Calculated properties

We ran r2SCAN meta-GGA on Co at the coincidence interface of Rh(111) with bcc Ta(110) (most stable site, one solute atom per 0.75 nm², matched at 6:5 surface cells, rotated by 19.5°, Ta strained by -0.4% and -2.4%) (remark: an idealized interface, with no sites tried inside the Ta) and found that its shortest Co-Rh distance from the solute is 2.61 Å, its Bader charge of the Co solute is 0.48 e, its Hirshfeld magnetic moment of the Co solute is 2.12 μB and its Voronoi volume of the Co solute is 13.5 Å³.